Simulation summary

Formula  System  Method  Remark  Absolute IR intensity A per cell (E-field perpendicular to the surface) [km/mol]
OH-terminated α-cristobalite SiO2(101) with 4.9 single Si-OH groups per nm²  band of the N-N stretch of NH2 bonded to N and Ru (mixed with the wag of NH2 bonded to N and Ru; one mode per cell) at the reacting site after the step O-Ru(EtCp)* + N2H4 → O-Ru(NHNH2)* + EtCpH (earlier: Ru(EtCp)(dmpd) binds at O-H and loses dmpd as Hdmpd; dmpd = 2,4-dimethylpentadienyl), simulation cell of 1.6 nm²  r²SCAN+rVV10  not checked against measurements; the product may have lower forms  0.0